Computed values

## Cu2NiO3 in No. 59
DFT-PBEsol results
remark: not the ground state
lattice parameter along the a axis: 3.947 Å
b: 9.347 Å
lattice parameter c: 3.139 Å
theoretical density: 6.704 g/cm³
mean nearest-neighbour distance: 1.929 Å
minimum atomic pair distance r_min: 1.893 Å

## MnCo2Ge in Fm-3m, Sb substituting for Mn, 1 in 8
DFT-PBEsol results
lattice parameter along the a axis: 5.706 Å
mean dopant–neighbour distance over the 8 closest atoms: 2.487 Å
ΔV_atom/V_atom: 2.856 %

## Mn3CoSi4 in No. 146, Zn atom occupying a Co lattice site (Zn_Co), site fraction 1/4
DFT-r2SCAN results
lattice parameter along the a axis: 6.400 Å
lattice parameter c: 7.829 Å
mean dopant–neighbour distance over the 13 closest atoms: 2.629 Å
ΔV_atom/V_atom: 0.648 %

## zircon-type ZrSiO4, W atom occupying a Zr lattice site (W_Zr), site fraction 1/8
DFT-r2SCAN results
lattice parameter along the a axis: 6.607 Å
lattice parameter c: 5.988 Å
mean dopant–neighbour distance over the 8 closest atoms: 2.179 Å
ΔV_atom/V_atom: -0.524 %